First-principles data

| Compound | Space group | Functional | Result |
|---|---|---|---|
| Ca3In2Si3O12 | Ia-3d | DFT (r2SCAN) | CB to CB+1 separation ΔE at the CBM k-point 1.42 eV; minimum VB1–VB2 splitting over states near the VBM 0.00 eV; smallest principal effective mass of holes 14.04 m_e; hole effective mass in the heaviest direction 14.04 m_e; energy separation between the VBM and the opposite-spin valence band edge 0.00 eV; vertical energy spacing from the valence band edge to the next band below 0.01 eV |
| NaAgGaAlO4 | P2_1 | r2SCAN+rVV10 | CB to CB+1 separation ΔE at the CBM k-point 4.08 eV; minimum VB1–VB2 splitting over states near the VBM 0.00 eV; smallest principal effective mass of holes 2.76 m_e; hole effective mass in the heaviest direction 11.89 m_e; energy separation between the VBM and the opposite-spin valence band edge 0.00 eV; vertical energy spacing from the valence band edge to the next band below 0.14 eV |
| KAg2SbS4 | I-42m | DFT (r2SCAN) | CB to CB+1 separation ΔE at the CBM k-point 2.23 eV; minimum VB1–VB2 splitting over states near the VBM 0.99 eV; smallest principal effective mass of holes 0.59 m_e; hole effective mass in the heaviest direction 0.97 m_e; energy separation between the VBM and the opposite-spin valence band edge 0.00 eV; vertical energy spacing from the valence band edge to the next band below 1.15 eV |
| BaY4Si3O13 | P6_3 | DFT (r2SCAN) | CB to CB+1 separation ΔE at the CBM k-point 0.33 eV; minimum VB1–VB2 splitting over states near the VBM 0.19 eV; smallest principal effective mass of holes 2.12 m_e; energy separation between the VBM and the opposite-spin valence band edge 0.00 eV; vertical energy spacing from the valence band edge to the next band below 0.40 eV |
| Pb2CoMnO6 (lead cobalt manganese oxide) | R3 | r2SCAN+U | CB to CB+1 separation ΔE at the CBM k-point 1.94 eV; minimum VB1–VB2 splitting over states near the VBM 0.77 eV; smallest principal effective mass of holes 2.27 m_e; hole effective mass in the heaviest direction 3.77 m_e; energy separation between the VBM and the opposite-spin valence band edge 0.19 eV; vertical energy spacing from the valence band edge to the next band below 1.18 eV |
| Ag2CdSiS4 | I-42m | DFT (r2SCAN) | CB to CB+1 separation ΔE at the CBM k-point 1.71 eV; minimum VB1–VB2 splitting over states near the VBM 0.47 eV; smallest principal effective mass of holes 0.78 m_e; energy separation between the VBM and the opposite-spin valence band edge 0.00 eV; vertical energy spacing from the valence band edge to the next band below 0.61 eV |
| CaAl2GeO6 | P2_1/c | DFT (r2SCAN) | CB to CB+1 separation ΔE at the CBM k-point 1.87 eV; minimum VB1–VB2 splitting over states near the VBM 0.00 eV; smallest principal effective mass of holes 3.06 m_e; hole effective mass in the heaviest direction 9.84 m_e; energy separation between the VBM and the opposite-spin valence band edge 0.00 eV; vertical energy spacing from the valence band edge to the next band below 0.23 eV |
| Na2GeS3 | Aea2 | DFT (r2SCAN) | CB to CB+1 separation ΔE at the CBM k-point 0.41 eV; minimum VB1–VB2 splitting over states near the VBM 0.08 eV; smallest principal effective mass of holes 0.46 m_e; hole effective mass in the heaviest direction 4.24 m_e; energy separation between the VBM and the opposite-spin valence band edge 0.00 eV; vertical energy spacing from the valence band edge to the next band below 0.31 eV |
| Ca3Al2Si3O12 | Ia-3d | DFT (r2SCAN) | CB to CB+1 separation ΔE at the CBM k-point 0.40 eV; minimum VB1–VB2 splitting over states near the VBM 0.00 eV; smallest principal effective mass of holes 6.92 m_e; hole effective mass in the heaviest direction 6.92 m_e; energy separation between the VBM and the opposite-spin valence band edge 0.00 eV; vertical energy spacing from the valence band edge to the next band below 0.00 eV |
| beta-SrBr2 | Fm-3m | DFT (r2SCAN) | CB to CB+1 separation ΔE at the CBM k-point 0.85 eV; minimum VB1–VB2 splitting over states near the VBM 0.25 eV; smallest principal effective mass of holes 0.90 m_e; hole effective mass in the heaviest direction 0.90 m_e; energy separation between the VBM and the opposite-spin valence band edge 0.00 eV; vertical energy spacing from the valence band edge to the next band below 0.44 eV |
| BaCa2MgCd5AsP5 | P3m1 | DFT (r2SCAN) | CB to CB+1 separation ΔE at the CBM k-point 0.13 eV; minimum VB1–VB2 splitting over states near the VBM 0.00 eV; smallest principal effective mass of holes 0.41 m_e; hole effective mass in the heaviest direction 2.85 m_e; energy separation between the VBM and the opposite-spin valence band edge 0.00 eV; vertical energy spacing from the valence band edge to the next band below 0.00 eV |